Computed values

With ωB97M-V/C-PCM//B3LYP-D4, we obtain for aqueous Si-N bond cleavage of SiF$_{2}$-NH in the SiF$_{2}$NH(SiH$_{2}$NH)$_{3}$ ring (silicon nitride cluster model) by water (3 further explicit waters, in pure water, associative path) (remark: this method missed its lab check) a Gibbs free energy of association of the separated reactants into the reactant complex at 25 °C of 25.8 kJ/mol, a Gibbs energy of activation Δ‡G for TS1 measured from the isolated reactants (formation of the Si-O bond, 25 °C) of 44.4 kJ/mol, a ΔG(INT1, adduct) at 25 °C relative to separated reactants of 27.9 kJ/mol, a Gibbs free energy of the second transition state (H transfer) relative to the separated reactants at 25 °C of 45.7 kJ/mol, a second-intermediate free energy referenced to the free reactants (adduct, 25 °C) of 26.5 kJ/mol and a G$_{rel}$ of the 3rd TS (H transfer, T = 25 °C, zero at separated reactants) of 39.7 kJ/mol. Calculations on the iodine interstitial in cubic Ir-Al compound IrAl (space group Pm$\bar{3}$m, no. 221) (under 1 bar of I2, if no compound forms) with RPBE on rescaled r2SCAN geometries (remark: not checked against measurements; the real crystal is probably full of vacancies, unlike this ideal one; the small cell strains the interstitial, raising its energy) yield a log₁₀ solubility of I (I/host atomic ratio) at 100 °C of -180.3, a log₁₀ solubility of I (I/host atomic ratio) at 400 °C of -102.0 and a log₁₀ solubility of I (I/host atomic ratio) at 800 °C of -65.6. Calculations on Re/1H-MoTe$_{2}$ free-standing monolayer with one Te2 double vacancy, both Te atoms of a column removed (one Re atom) with HSE06+rVV10 on r2SCAN+rVV10 geometries (remark: the same calculation in r2SCAN+rVV10 missed its lab check) yield an E$_{bind}$ at the most favourable binding site, free-atom reference, positive when bound of 5.69 eV and a most favorable site energy, adatom on the perfect sheet as reference of -4.43 eV. Calculations on CO$_{2}$* dissociation to CO* + O* over O-precovered (12.9 nm⁻²), Si-terminated tetragonal WSi$_{2}$(112) (1.24 nm² cell) with RPBE//rev-vdW-DF2 (remark: the surface itself rearranges; the layer rearranges into a higher form than its reference, and a lower one may exist; may include a further rebuilding of the surface) yield a transition-state energy relative to the separately adsorbed products of 1.76 eV, an apparent activation energy relative to the gas-phase reactant of 1.38 eV and a TS energy shift, covered minus clean surface, gas-referenced of 1.02 eV. Calculations on the reaction Si-Si + NH3 → Si-NH2 + H-Si of one molecule with one Si-Si bond in amorphous SiOₓ with x = 1.75 (modelled as Si40O70) (at one 2.31 Å bond picked as typical, with the attacked Si bonded to 3 O and 1 Si, and the leaving Si to 3 O and 1 Si at angles of 104°, 112° and 113° to the bond) with r2SCAN+rVV10 (remark: this method missed its lab check on reaction energies; the glass is a bond-switching model) yield a reaction energy relative to the gas-phase molecule and the pristine glass (negative = exothermic) of 0.42 eV. With r2SCAN, we obtain for an added Co atom in a-Nb$_{2}$O$_{5}$ (charge +2, mean over cells) (remark: a learned potential made the glass) a Bader charge of cobalt (Co) at the saddle point of the diffusion hop of 1.39 e, a M$_{tot}$ at the migration TS of 3 μB, a distance between Co and the closest neighboring atom in the activated state of migration of 1.92 angstrom and a glass strain energy at the top of the migration barrier of 1.98 eV. With harmonic transition-state theory on optB88-vdW//rev-vdW-DF2, we obtain for the reaction Al(C2H5)2(dmap)* → Al(C2H5)(dmap)* + C2H5* on Al/Cu-terminated θ-CuAl2(101) (dmap: 1-dimethylamino-2-propoxide) (remark: the same calculation in rev-vdW-DF2 missed its lab check on barriers) a lg(k$_{fwd}$/s⁻¹) at 200 °C of 5.1, a lg(k$_{fwd}$/s⁻¹) at 300 °C of 6.4, a lg(k$_{fwd}$/s⁻¹) at 400 °C of 7.3, a 300 °C reverse rate constant per site at unit coverages, log10(k/s⁻¹) of 3.2 and a log10 of the reaction probability per incident gas molecule at 300 °C of 0.0. With PBEsol, we obtain for the band of the bend of SiH bonded to Cl and two Ir (the lower in wavenumber of 2 such; one mode per cell) at the reacting site before the step SiH2Cl* → SiH2* + Cl* (earlier: SiH2Cl2 dissociates at its bond to Cl) on bare (111)-oriented Ir (1.0 nm² cell) (remark: such values missed their lab check in r2SCAN+rVV10; one H had left the Si atom beforehand, which the equation doesn't show) an ω$_{harm}$ of 563 cm-1. Calculations on the ligand transfer F* + BCl3 → Cl* + BFCl2, which hands Cl to the added Al atom (originally bonded to 5 F; already with 1 Cl in place of as many F) on α-AlF3(01-12) with one added AlF3 unit (1.92 nm² cell) with transition-state theory on rev-vdW-DF2//r2SCAN+rVV10 (remark: r2SCAN+rVV10 missed its lab check on barriers; a higher saddle may lie on the way; the barrier may be largely the molecule's release from another site; the saddle may be that of another motion) yield a log10 of the reaction rate per free site (s⁻¹) from the gas at 1 Torr and 150 °C of -4.4, a log10 of the reaction rate per free site (s⁻¹) from the gas at 1 Torr and 250 °C of -3.3, a log10 of the reaction rate per free site (s⁻¹) from the gas at 1 Torr and 350 °C of -2.4, a log10 of the rate constant (s⁻¹) from the adsorbed state at 150 °C of -1.2, a log10 of the rate constant (s⁻¹) from the adsorbed state at 250 °C of 1.7 and a log10 of the rate constant (s⁻¹) from the adsorbed state at 350 °C of 3.6. Calculations on the gas-phase oxidative addition Ru(CH2CHCHCH2)(CO)2 + H2O → RuH(CH2CHCHCH2)(OH)(CO)2 with r2SCAN-D4//ωB97X-D3(BJ) (remark: the same calculation in ωB97M-V missed its lab check on activation energies; part of the path wasn't followed, so the barrier may be higher) yield an enthalpy of the singlet transition state relative to the separated reactants at 298 K of 84.5 kJ/mol. Calculations on the product complex of the gas-phase abstraction RuCl2(CO)3 + SiCl3 → RuCl(CO)3 + SiCl4 (doublet) with ωB97X-D3(BJ) yield an entropy with respect to the infinitely separated reactants (298 K, 1 bar) of -171.5 J/(mol K), a q$_{Hirshfeld}$ (first reactant fragment) of -0.14 e and an excess of spin-up over spin-down electrons on the first reactant's atoms of 0.99. With RPBE on rescaled r2SCAN geometries, we obtain for the Cu-F pair (Cu on Ru's site and F off-centre on a vacant Ru site) in Ru (space group P63/mmc) (96-site supercell) (remark: not checked against measurements; may include binding to the vacancy beside F; only an order of magnitude, with no vibrational entropy) a log₁₀ K$_{eq}$ for the pairing reaction X + Y ⇌ XY at 100 °C (dilute limit, concentrations normalized per host atom) of 7.2 and a log₁₀ K$_{eq}$ for the pairing reaction X + Y ⇌ XY at 400 °C (dilute limit, concentrations normalized per host atom) of 4.2. Calculations on a freestanding [010]-oriented nanowire, 0.81 nm in diameter, of orthorhombic dinickel silicide (space group Pnma, no. 62) (18 atoms per repeat, as Ni12Si6) with PBEsol on rescaled r2SCAN geometries (remark: partly reconstructed from the ideal cut) yield a g(E$_{F}$), electronic density of states per atom at the Fermi level of 0.535 states/(eV atom). Calculations on Sc/V co-substituted Pca2₁ HfO$_{2}$ (Sc on 6.25% of cation sites, V on 6.25% of cation sites) (stress-free, one quasi-random Hf28Sc2V2O64 cell, uniform polarization reversal with oxygen crossing the cation planes, through Pbcm) with r2SCAN+rVV10 yield a volume per cation site (TS) of 31.96 Å³ and a calculated bandgap energy (at the transition state) of 2.07 eV. With ωB97X-D3(BJ), we obtain for the gas-phase ligand exchange ZrCl4 + Ga(CH3)3 → Zr(CH3)Cl3 + Ga(CH3)2Cl a ΔS$_{rxn}$ at 298 K and 1 bar of 18.9 J/(mol K) and a ΔZPVE from reactants to products of -1.7 kJ/mol. With ωB97X-D3(BJ), we obtain for the gas-phase ligand exchange NbF5 + SiCl(CH3)3 → NbClF4 + SiF(CH3)3 an entropy of the singlet transition state relative to the separated reactants at 298 K and 1 bar of -166.9 J/(mol K) and a ΔZPE‡ (singlet, relative to separated reactants) of 2.9 kJ/mol. Calculations on an H atom (neighbours Zn at 1.70 Å (which has 3 O), Ga at 1.80 Å (3 O); nearest O at 2.45 and 2.62 Å) at an O vacancy holding one H (charge -1; as H on metal; the missing O was bonded to 2 Ga and 1 Zn; nearest metals Ga at 1.3 Å, Ga at 1.7 Å, Zn at 2.1 Å, Ga at 3.0 Å and Ga at 3.5 Å) in In-Ga-Zn oxide (amorphous, 1:4:1 metal atomic ratio) with r2SCAN (remark: such values missed their lab check, which had only other elements; a learned potential made the glass; metals trap two of the electrons, and in HSE06 such forms are almost never as stable as charge +1) yield a C_Q (e²qQ/h) of ²H of 0.048 MHz and an EFG tensor asymmetry of 0.57. With RPBE//rev-vdW-DF2, we obtain for the dissociation of Mo(HCl)(NH$_{2}$)Cl$_{4}$* into Mo(NH$_{2}$)Cl$_{4}$* and HCl* on Mo/N-terminated β-Mo$_{2}$N(001) (remark: this method puts whole depositions too far uphill) a Δ$_{r}$E for separately adsorbed species of -1.88 eV. Calculations on dissolved Sn in TiN (space group Fm-3m) (rich limits set by the pure elements or spontaneous vacancies, ignoring other compounds) with r2SCAN (remark: not checked against measurements) yield an equilibrium interstitial diffusion activation energy Q in the Ti-rich limit, measured from its lowest-energy site of 11.04 eV and an equilibrium interstitial diffusion activation energy Q in the N-rich limit, measured from its lowest-energy site of 13.25 eV. With r2SCAN, we obtain for C on O's site with added H near the interface of amorphous Al2O3 on amorphous InGaZnO4 (0.1 Å into the amorphous InGaZnO4 from interface 2) (remark: one site in one model; includes a wider rearrangement of the stack; an unsure charge correction; its depth differs with its charge; the passivant doesn't stay bonded at the defect; not checked against measurements) an E$_{reaction}$ (passivation, H$_{2}$ reservoir) at E$_{F}$ = E$_{midgap}$ of amorphous InGaZnO$_{4}$, negative for exothermic of -1.20 eV. Calculations on a carbon substitutional on nitrogen in h-boron nitride (net spin 0 μB at charge +1 and 1 μB at charge 0) with DD-r2SCAN (remark: such barriers missed their lab check, and real ones can be far lower) yield a classical hole-capture energy barrier from the crossing of the configuration-coordinate curves, initial charge 0 of 0.02 eV and a hole capture barrier from Marcus theory (initial charge state 0) of 0.02 eV. With ωB97M-V/C-PCM//B3LYP-D4, we obtain for the aqueous reaction H2O + Zn(OH)(SH)(H2O)2 → H2S + Zn(OH)2(H2O)2 (undissociated molecules at 1 mol/L in pure water, no explicit solvent) (remark: checked against only a few measurements) a ΔG of reaction (25 °C) of 52.8 kJ/mol. With rev-vdW-DF2, we obtain for an ordered monolayer of the sulfonic acid C6H6O3S (R-SO3H → RSO3* + H*, R = phenyl, H* on a surface anion) on clean MgO(100) (3.79 molecules per nm², 2 per cell) an average number of bonds anchoring the adsorbate to the surface of 2.5 per molecule and a mean bonding distance between oxygen in the molecule and magnesium in the surface of 2.17 angstrom. Calculations on 2,2,6,6-tetramethyl-3,5-heptanedione (enol) adsorbed on hydroxylated anatase TiO2(001), with 4.7 terminal OH per nm² (coverage 0.39 per nm², intact) with RPBE-D3//r2SCAN+rVV10 (remark: not checked against measurements; the real surface's reconstruction is left out) yield an adsorption energy, negative when adsorption is favourable of -1.04 eV. With LAK on r2SCAN geometries, we obtain for an O atom (bonded to 1 In and 2 Ga at 1.90 to 2.08 Å) in indium gallium oxide (amorphous, 3 In per 1 Ga) (defect-free, quenched sample 7) (remark: such values missed their lab check; a learned potential made the glass) a ¹⁷O NMR quadrupolar coupling parameter C_Q of 4.78 MHz. With rev-vdW-DF2, we obtain for an ordered monolayer of the thiol C18H38S (R-SH → RS* + ½ H2, R = octadecyl) on clean TiC(100) (4.29 molecules per nm², 2 per cell) (remark: this kind of calculation missed its lab check; such tilts were far too large) a mean polar angle of the tail axes w.r.t. the surface normal of 45 deg. With PBEsol on r2SCAN geometries, we obtain for a hafnium substitutional on osmium in cubic Os-Al compound OsAl (space group Pm$\bar{3}$m, no. 221) (rich limits set by the pure elements or spontaneous vacancies, ignoring other compounds) (remark: not checked against measurements) a dissolution energy of Hf from bulk Hf (Os-rich) of 0.07 eV and a dissolution energy of Hf from bulk Hf (Al-rich) of -0.64 eV. Calculations on one F atom replacing one O atom in amorphous In-Ga-Zn oxide (In:Ga:Zn atomic ratio 2:1:1) (at an O site originally bonded to Ga at 1.87 Å, In at 2.05 Å, In at 2.14 Å) with HISS (remark: a learned potential made the glass; not checked against measurements; one site in one model) yield a Fermi level, counted upwards from the conduction band minimum, at which the ion takes two electrons and parts into a neutral O vacancy and a distant ion (charge +1) of 0.25 eV. Calculations on the etch step *Ru + *Br → RuBr(g) (the Ru is an adatom, and takes Br from the terrace) on RuAl(110) with a terrace Br coverage of 1.0 nm⁻² (1.00 nm² cell) with r2SCAN+rVV10 (remark: not checked against measurements; r2SCAN+rVV10's magnetism here may be an artefact; the open-shell product is less sure) yield a ΔE$_{r}$ for forming the separated products of 5.32 eV. Calculations on a C atom (in CF2; bonded to 2 F, and to N of the surface) of reacted CF4 (split into CF2 (on N) and 2 × F (on Si)) on clean (0001) surface of β-Si$_{3}$N$_{4}$ (coverage 0.67 per nm²) with r2SCAN ΔSCF on r2SCAN+rVV10 geometries (remark: not checked against measurements; the surface is metastable, as it has a lower form; other products may be lower) yield an initial-state component of the C 1s binding energy shift with respect to C coordinated by 4 F atoms in gaseous CF$_{4}$ of -2.88 eV. Calculations on substitutional sulfur adjacent to substitutional bismuth in silicon-I (in its lowest form at each charge) with HSE06 yield a trap level E$_{t}$ − E$_{v}$ (+1/0) of 1.03 eV, a pressure coefficient of the (+1/0) charge transition level with respect to the valence band edge of -5 meV/GPa and a d[E$_{C}$ − ε(+1/0)]/dP of -12 meV/GPa. With HSE06, we obtain for F on O's site in amorphous Ga-Zn oxide (Ga:Zn = 2:1) (at an O site originally bonded to Ga at 1.83 Å, Ga at 1.84 Å, Zn at 2.02 Å, Fermi level at the conduction band minimum, against ½F2 and ½O2) (remark: a learned potential made the glass; not checked against measurements; one site in one model) a ΔE$_{f}$ (charge +1) of -0.10 eV and a ΔE$_{f}$ (charge -1) of 1.01 eV.